Computed values

| Crystal | Case | Functional | Remark | Result |
|---|---|---|---|---|
| bare W(110) surface | methoxo(methyl)bis(methylcyclopentadienyl)hafnium adsorbed on a full inhibitor layer of ethanol (bound by EtOH → C2H5O* + ½ H2; 6.7 per nm²), 1.48 nm² of surface per supercell | transition-state theory on r²SCAN+rVV10 | not checked against measurements; with estimated vibrations | Arrhenius activation energy of molecular desorption (250 °C) 0.60 eV; log10 of the prefactor of molecular desorption in s⁻¹ (250 °C) 18.8; log10 of the rate constant of molecular desorption in s⁻¹ (150 °C) 11.6; log10 of the rate constant of molecular desorption in s⁻¹ (250 °C) 13.0 |
| amorphous SiO2 with 4.1 OH/nm² | bis(tert-butylimido)bis(dimethylamido)molybdenum adsorbed on a full inhibitor layer of bis(dimethylamino)dimethylsilane (bound by SiMe2(NMe2)2 + H* → SiC4H12N* + C2H7N; 2.1 per nm²), less one molecule per cell,, 1.45 nm² of surface per supercell | transition-state theory on rev-vdW-DF2//r²SCAN+rVV10 | not checked against measurements; one patch of a glass that a learned potential made; the reference layer relaxed to a lower form; the slab has a lower form; with estimated vibrations | Arrhenius activation energy of molecular desorption (250 °C) 0.70 eV; log10 of the rate constant of molecular desorption in s⁻¹ (150 °C) 11.3; log10 of the rate constant of molecular desorption in s⁻¹ (250 °C) 12.9 |